DFT results

Within optB88-vdW, LiScS2(11-20) [R-3m] (7.4 Å slab) is found to have an electron affinity χ of 3.58 eV.
Within HSE06, a sheet of 6H-CdI2 [P3m1] (3 layers) is found to have an electron affinity χ of 3.64 eV.
The (11-20) facet of NaTaO3 (sodium tantalate) [R3c] (11.0 Å slab) was studied in rev-vdW-DF2, where its electron affinity χ equals 3.72 eV.
The (110) surface of zinc-blende AlP [F-43m] (5.8 Å film) was studied in WC, where its electron affinity χ equals 5.06 eV.